crystal & space group & method & remark & mixing enthalpy with respect to Pmmn Nb$_3$C and Pmmn Ti$_3$C [meV per atom] \\
\hline
Ti$_3$Nb$_3$C$_2$ & Pmm2 & MS0 & doubtful: it includes the strain energy of another functional's geometry & 14.95 \\